DFT results

[r2SCAN meta-GGA] Ag₂CdF₆ (space group P1̄, No. 2): valence-band separation E_v1 − E_v2 within the VBM spin channel = 0.00 eV
[r²SCAN+U] Na₃Co₂PdO₆ (space group C2, No. 5): valence-band separation E_v1 − E_v2 within the VBM spin channel = 0.01 eV
[r2SCAN meta-GGA] NaMn₅S₈ (space group P1, No. 1): valence-band separation E_v1 − E_v2 within the VBM spin channel = 0.02 eV